{"formula": "H interstitial near the GeO2–Ge(001) interface", "case": "0.8 Å into the amorphous GeO2 from interface 1, bonded to 1 O at charge +1, bonded to 1 O at charge -1", "xc": "HSE06", "remark": "one site in one model; the H stays a proton, with its electrons on the stack's own atoms; this method missed its lab check", "a_iso (73Ge, atom with the most spin, q = 0) [MHz]": -301.9}
{"formula": "V_Si defect in the near-interface region of SiO2-on-Si0.75Ge0.25(001) with Si0.75Ge0.25 pseudomorphically strained to Si", "case": "8.9 Å into the Si0.75Ge0.25 from interface 2, at a site bonded to 1 Ge + 3 Si", "xc": "HSE06", "remark": "one site in one model; this method missed its lab check", "a_iso (73Ge, atom with the most spin, q = -1) [MHz]": -132.9}
{"formula": "interstitial H near SiO2 on Si-strained Si0.5Ge0.5(001)", "case": "8.4 Å into the Si0.5Ge0.5 from interface 1, bonded to 1 Ge + 1 Si at charge +1, bonded to 1 Si at charge -1", "xc": "HSE06", "remark": "one site in one model; this method missed its lab check", "a_iso (73Ge, atom with the most spin, q = 0) [MHz]": -76.4}